(0 1 0)-oriented Mo₂SiGe₃ surface (No. 8), film thickness 9.8 Å / LDA / work function φ: 4.87 eV
(1 0 1)-oriented Fe₂Si surface (No. 123), film thickness 10.5 Å / vdW-DF2 / work function φ: 4.37 eV
NbRhAl₂, (110)-cut slab, thickness t ≈ 8 Å (ordered-cell indices), Ru substitution at the outermost Al sites / HISS / work function φ: 4.66 eV
(1 1 0)-oriented CaLa₃Pt₂ surface (No. 26), film thickness 4.3 Å / PBEsol / work function φ: 2.75 eV
Ba3Sr (P-6m2), (11-20) surface, 6.4 Å film / PBEsol / work function φ: 2.42 eV
(1 1 0)-oriented CoNi₄ surface (No. 87), film thickness 11.6 Å / r2SCAN / work function φ: 4.35 eV
(1 0 1)-oriented Mg₄AlSn surface (No. 123), film thickness 7.7 Å / MS-B86bl / work function φ: 3.36 eV
V6Au, (10-10) film, about 10 Å thick ({541} on the underlying cubic axes) / r2SCAN / work function φ: 4.31 eV
(1 0 0)-oriented BaCuBiAs surface (No. 129), film thickness 4.4 Å / LDA (remark: doubtful) / work function φ: 4.23 eV
(1 1 0)-oriented YTi₂Rh₃ surface (No. 123), film thickness 8.7 Å / r²SCAN+SOC / work function φ: 3.81 eV
Hf₃RuPd₂, (110)-cut slab, ~9 Å thick, outermost Pd replaced by Pt / r2SCAN / work function φ: 4.02 eV
(0 0 1)-oriented Fe₃Si₄ surface (No. 12), film thickness 13.3 Å / r2SCAN (remark: doubtful) / work function φ: 4.33 eV
Co3PdNi3 (I4mm), (100) surface, 6.3 Å film / WC / work function φ: 4.41 eV
ZrRhCuIn, (110)-cut slab, ~9 Å thick, outermost Cu replaced by Ag / vdW-DF3-opt2 / work function φ: 4.33 eV
Au4Al3 (I4/mmm), (110) surface, 7.3 Å film / SCAN+rVV10 / work function φ: 4.90 eV
(112̄0)-oriented Co₃Zn surface (No. 166), film thickness 5.0 Å / HISS / work function φ: 4.12 eV
Au6Ag2Zn3 (C2/m), (001) surface, 10.3 Å film / HSE06 / work function φ: 4.52 eV
Ir₂RhAl₈, (001)-cut slab, thickness t ≈ 11 Å (ordered-cell indices), Ti substitution at the outermost Al sites / PBEsol / work function φ: 4.48 eV
InGaSeTe, Cd substituting for In in a sheet, 1 in 9 / r2SCAN (remark: doubtful) / work function φ: 5.27 eV
(0 0 1)-oriented LaO surface (No. 217), film thickness 11.1 Å / TM / work function φ: 2.49 eV
CaRuO₃, (001)-cut slab, with a thickness of about 8 Å / optPBE-vdW (remark: doubtful) / work function φ: 4.48 eV
(112̄0)-oriented SrPtZn surface (No. 194), film thickness 4.3 Å / AM05 / work function φ: 1.85 eV
(1 0 0)-oriented HfCuSi₂ surface (No. 129), film thickness 7.3 Å / HSE06 / work function φ: 4.38 eV
(0 0 1)-oriented TaNb₂Ge₆ surface (No. 21), film thickness 6.7 Å / PBEsol / work function φ: 4.23 eV